With r2SCAN, we obtain for the (001) face of Mo3OsPt2 (Pmma) (remark: on (001), O next to Mo, H to Pt) an energy barrier for dissociating gaseous H2O on the surface (r²SCAN) of 0.05 eV, a H2O dissociation barrier relative to the adsorbed molecule at the r2SCAN level of 0.64 eV and a H2O dissociation TS energy (r2SCAN) of 0.05 eV.
With HSE06, we obtain for Cu2MgSiSe3S (Cm) a magnetic moment per atom of 0.00 μ_B/atom.
With r2SCAN, we obtain for Sc6CoTe2 (P-62m) a volume per atom of 21.7 Å³/atom.
Calculations on Tl2SrTe2 (P-3m1) with optB86b-vdW yield a formation energy from the elements of -0.84 eV atom⁻¹.
Calculations on potassium molybdate (Fd-3m) with DD-r2SCANH with spin-orbit coupling yield a calculated electronic band gap of 8.30 eV.
With r2SCAN+rVV10, we obtain for Sr3LaO4 (P4/mmm) a volume per atom of 16.9 Å³/atom.
Calculations on InNb2O5 (Pnma) with r2SCAN yield a formation energy from the elements of -2.44 eV atom⁻¹.
Calculations on laitakarite (Bi4Se3) (R-3m) with r2SCAN+rVV10 yield a magnetic moment per atom of 0.00 μ_B/atom.